DFT results

## the reactant complex of the gas-phase protolysis CuCl + HBr → CuBr + HCl, singlet
ωB97X-D3(BJ) results
distance between the Cu and Cl atoms whose bond is broken in the reaction: 2.09 Å
Mayer bond order for the copper–chlorine bond that undergoes cleavage in the reaction: 0.97
distance between the H and Br atoms whose bond is broken in the reaction: 1.43 Å
Mayer bond order for the hydrogen–bromine bond that undergoes cleavage in the reaction: 0.95
Cu–Br distance (bond formed in the reaction): 2.34 Å
Mayer bond order of the Cu–Br bond formed in the reaction: 0.52